DFT results

Calculations on a surface In atom (bonded to 3 P, and to O of the adsorbate; 0.5 Å below the adsorbate-free surface's top heavy atom; one of 2 alike) beside intact adsorbed MoO2Cl2 on bare InP(110) (coverage 0.68 per nm²) with PBEsol ΔSCF on r2SCAN+rVV10 geometries (remark: its lab check passed, but had no case like this) yield an In 3d5/2 binding energy shift relative to the substrate peak of 0.05 eV. Calculations on a surface In atom (bonded to 5 O; 1.5 Å below the adsorbate-free surface's top heavy atom) beside the adsorbed product of the step O-H* + AlCl3 → O-AlCl2* + HCl on bixbyite-phase In2O3(111) after hydroxylation, with 3.4 OH/nm² in bridging positions (at a coverage of 0.56/nm²) with HSE06 ΔSCF on r2SCAN+rVV10 geometries (remark: its lab check passed, but had no case like this; the product may have lower forms) yield an In 3d5/2 binding energy shift relative to the substrate peak of 0.56 eV.